Task: estimate the ωB97X-D3(BJ) result for the reactant complex of the gas-phase protolysis MoCl4 + (CH3)3CNH2 → Mo((CH3)3CNH)Cl3 + HCl (triplet).
Answer: ΔS with respect to the free reactants at 298 K and 1 bar -168.9 J/(mol K), sum of Hirshfeld charges on the atoms of the first reactant -0.20 e and summed atomic spin populations Σρ_spin of the reactant 1 fragment 1.96

Q: What does ωB97X-D3(BJ) give for the product complex of the gas-phase ligand exchange TaF5 + AlCl3 → TaClF4 + AlCl2F (singlet)?
A: The ΔS with respect to the free reactants at 298 K and 1 bar is -170.4 J/(mol K), the F–Al distance for the extra bond between the two reactants is 1.80 Å, the F-Al Mayer bond order (extra bond between the reactants) is 0.64 and the sum of Hirshfeld charges on the atoms of the first reactant is -0.02 e.

Q: What does ωB97X-D3(BJ) give for the product-side complex on the gas-phase abstraction pathway from MoO2Br2 + H to MoO2Br + HBr (multiplicity: doublet)?
A: The ΔS with respect to the free reactants at 298 K and 1 bar is -78.1 J/(mol K), the sum of Hirshfeld charges on the atoms of the first reactant is -0.13 e and the summed atomic spin populations Σρ_spin of the reactant 1 fragment is 0.98.

Task: estimate the ωB97X-D3(BJ) result for the reactant complex of the gas-phase reaction Ru(cyclo[CHCHCHCHN])(EtCp) + SiF(OSiH3)3 → Ru(EtCp)F + Si(OSiH3)3(cyclo[NCHCHCHCH]) (singlet; second reactant: a molecular model of a fluoride; surface modeled: silica).
Answer: ΔS with respect to the free reactants at 298 K and 1 bar -229.1 J/(mol K) and sum of Hirshfeld charges on the atoms of the first reactant 0.33 e

Task: estimate the ωB97X-D3(BJ) result for the pre-reaction complex of the gas-phase ligand exchange SiH3N(CH3)2 + Al(CH3)2Cl → SiH2ClN(CH3)2 + AlH(CH3)2 (singlet spin state).
Answer: ΔS with respect to the free reactants at 298 K and 1 bar -201.0 J/(mol K), N–Al distance for the extra bond between the two reactants 2.04 Å, N-Al Mayer bond order (extra bond between the reactants) 0.49 and sum of Hirshfeld charges on the atoms of the first reactant 0.29 e

Task: estimate the ωB97X-D3(BJ) result for the product complex of the gas-phase abstraction Ru(dmpd)2 + OH → Ru(CH3C(CH2)CHC(CH2)CH2)(dmpd) + H2O (doublet; dmpd: 2,4-dimethylpentadienyl).
Answer: ΔS with respect to the free reactants at 298 K and 1 bar -106.3 J/(mol K), sum of Hirshfeld charges on the atoms of the first reactant 0.17 e and summed atomic spin populations Σρ_spin of the reactant 1 fragment 1.00

Task: estimate the ωB97X-D3(BJ) result for the product complex for the gas-phase ligand-exchange reaction MoF6 + AlCl3 → MoClF5 + AlCl2F (singlet spin state).
Answer: ΔS with respect to the free reactants at 298 K and 1 bar -168.8 J/(mol K), F–Al distance for the extra bond between the two reactants 1.77 Å, F-Al Mayer bond order (extra bond between the reactants) 0.66 and sum of Hirshfeld charges on the atoms of the first reactant -0.02 e

Task: estimate the ωB97X-D3(BJ) result for an oxidative-addition intermediate for Co(CO)3(g) + SiH2Cl2(g) → CoH(SiHCl2)(CO)3(g) (doublet, with both the old and the new bonds, off the path).
Answer: ΔS with respect to the free reactants at 298 K and 1 bar -163.5 J/(mol K), sum of Hirshfeld charges on the atoms of the first reactant 0.12 e and summed atomic spin populations Σρ_spin of the reactant 1 fragment 1.00